DFT results

Within r2SCAN meta-GGA, Nb₃VGa₂C₂ [P3m1] is found to have an electrons per atom (filled shells, Nb 4d) of 4.1, a band centre from the Fermi level (filled shells, Nb 4d) of -3.30 eV, an electrons per atom (filled shells, V 3d) of 3.8, a band centre from the Fermi level (filled shells, V 3d) of -2.51 eV, an electrons per atom (filled shells, Ga 4s) of 1.1 and a band centre from the Fermi level (filled shells, Ga 4s) of -6.47 eV.